{"formula": "HfNbTi3C5", "sg": "I4mm", "case": "Zr substituting for Hf, 1 in 5", "xc": "HISS", "mean density of states in a window of roughly ±0.4 eV centred on EF [states/eV per atom]": 0.144}
{"formula": "Zn5Cu4", "sg": "I4/mmm", "case": "substitutional Hg on the Zn site (next to 6 Cu and 6 Zn), 1/15 substitution", "xc": "PBEsol", "mean density of states in a window of roughly ±0.4 eV centred on EF [states/eV per atom]": 0.234}
{"formula": "SnGe11", "sg": "R3", "case": "substitutional In on the Sn site, 1/4 substitution", "xc": "GFN1-xTB (tight binding)", "mean density of states in a window of roughly ±0.4 eV centred on EF [states/eV per atom]": 0.124}
{"formula": "IrBaGe", "sg": "P4/nmm", "xc": "HSE06", "mean density of states in a window of roughly ±0.4 eV centred on EF [states/eV per atom]": 0.475}
{"formula": "PdRu5Zr6", "sg": "C2/m", "case": "substitutional Hf on the Zr site (14-fold site), 1/12 substitution", "xc": "PBEsol", "mean density of states in a window of roughly ±0.4 eV centred on EF [states/eV per atom]": 0.575}
{"formula": "ReMo3S4Se4", "sg": "Imm2", "xc": "rVV10", "mean density of states in a window of roughly ±0.4 eV centred on EF [states/eV per atom]": 0.261}
{"formula": "Al3Pt4Y2Ge", "sg": "P-4m2", "case": "neutral antisite Al on the Pt sublattice (site 2 of 3), periodic cell with 30 atoms", "xc": "r2SCAN+SOC", "mean density of states in a window of roughly ±0.4 eV centred on EF [states/eV per atom]": 0.412}
{"formula": "Cu2Sb-type AlMnGe", "case": "substitutional Si on the Ge site, 1/8 substitution", "xc": "r2SCAN", "mean density of states in a window of roughly ±0.4 eV centred on EF [states/eV per atom]": 0.344, "spin polarization near EF [%]": 30.80, "cell spin magnetic moment [Bohr magnetons]": 18.86, "largest local spin magnetic moment μ_spin [Bohr magnetons]": 2.614}
{"formula": "Sc6Ru5Fe", "sg": "C2/m", "case": "Os substituting for Ru (site 1 of 3), 1 in 10", "xc": "BEEF-vdW", "mean density of states in a window of roughly ±0.4 eV centred on EF [states/eV per atom]": 0.857, "spin polarization near EF [%]": -27.87, "cell spin magnetic moment [Bohr magnetons]": 4.626, "largest local spin magnetic moment μ_spin [Bohr magnetons]": 2.350}
{"formula": "HfSeTe", "sg": "P2/m", "xc": "r2SCAN+D3(BJ)", "mean density of states in a window of roughly ±0.4 eV centred on EF [states/eV per atom]": 0.126}
{"formula": "full-Heusler SnRu2Zr", "case": "substitutional Si on the Sn site, 1/8 substitution", "xc": "PBEsol", "mean density of states in a window of roughly ±0.4 eV centred on EF [states/eV per atom]": 0.208}
{"formula": "Zr3S", "sg": "P1", "case": "neutral Ar interstitial defect, periodic cell with 32 atoms", "xc": "HSE06", "mean density of states in a window of roughly ±0.4 eV centred on EF [states/eV per atom]": 0.565}
{"formula": "TaZr5Ge4", "sg": "P4/m", "xc": "r2SCAN+SOC", "mean density of states in a window of roughly ±0.4 eV centred on EF [states/eV per atom]": 0.599}
{"formula": "Ag3MnSe4", "sg": "I-42m", "case": "substitutional Mo on the Mn site, 1/4 substitution", "xc": "PBEsol", "mean density of states in a window of roughly ±0.4 eV centred on EF [states/eV per atom]": 0.412, "spin polarization near EF [%]": 49.21, "cell spin magnetic moment [Bohr magnetons]": 7.081, "largest local spin magnetic moment μ_spin [Bohr magnetons]": 2.748}
{"formula": "Rh4Y2MgP3", "sg": "C222", "case": "substitutional Sb on the P site (8-fold site), 1/9 substitution", "xc": "AM05", "mean density of states in a window of roughly ±0.4 eV centred on EF [states/eV per atom]": 0.475}
{"formula": "AlRh4Y2Ge3", "sg": "P-4m2", "case": "substitutional Au on the Rh site (site 1 of 3), x_Au = 25%", "xc": "LDA", "mean density of states in a window of roughly ±0.4 eV centred on EF [states/eV per atom]": 0.603}
{"formula": "CoTi3Zr3Se2", "sg": "P31m", "case": "neutral antisite Co on the Zr sublattice, periodic cell with 27 atoms", "xc": "HSE12", "mean density of states in a window of roughly ±0.4 eV centred on EF [states/eV per atom]": 0.462}
{"formula": "AlPtZr", "sg": "P-62c", "case": "neutral antisite Zr on the Pt sublattice (next to 6 Al and 3 Zr), periodic cell with 36 atoms", "xc": "LDA", "remark": "doubtful: the average over energy may be far from the value at the Fermi level itself, and can even change the other way", "mean density of states in a window of roughly ±0.4 eV centred on EF [states/eV per atom]": 0.545}
{"formula": "HfNi2Si2", "sg": "I4/mmm", "case": "Li substituting for Si, 10% Li", "xc": "rMS-RPBEl", "mean density of states in a window of roughly ±0.4 eV centred on EF [states/eV per atom]": 0.592}
{"formula": "Cu4PdSr2Sb3", "sg": "C222", "case": "substitutional As on the Sb site (4-fold site), 1/9 substitution", "xc": "r2SCAN", "mean density of states in a window of roughly ±0.4 eV centred on EF [states/eV per atom]": 0.281}
{"formula": "AlGaLa", "sg": "P6_3/mmc", "case": "substitutional Ge on the Al site, 1/8 substitution", "xc": "r2SCAN", "mean density of states in a window of roughly ±0.4 eV centred on EF [states/eV per atom]": 0.491}
{"formula": "Al2WTi3C2", "sg": "P3m1", "case": "neutral antisite Al on the C sublattice (next to 6 Ti), periodic cell with 32 atoms", "xc": "r2SCAN+SOC", "mean density of states in a window of roughly ±0.4 eV centred on EF [states/eV per atom]": 0.439}
{"formula": "alpha-V2Cu3O8", "case": "substitutional Ru on the Cu site (5-fold site), 1/6 substitution", "xc": "PBEsol", "remark": "doubtful: the moment doesn't fit the electron count, so bands are partly filled on this k-mesh", "mean density of states in a window of roughly ±0.4 eV centred on EF [states/eV per atom]": 0.447, "spin polarization near EF [%]": -27.05, "cell spin magnetic moment [Bohr magnetons]": 2.706, "largest local spin magnetic moment μ_spin [Bohr magnetons]": 0.418}
{"formula": "In3Co3Ni4", "sg": "P2/m", "xc": "BLYP", "mean density of states in a window of roughly ±0.4 eV centred on EF [states/eV per atom]": 1.244, "spin polarization near EF [%]": -61.65, "largest local spin magnetic moment μ_spin [Bohr magnetons]": 1.835}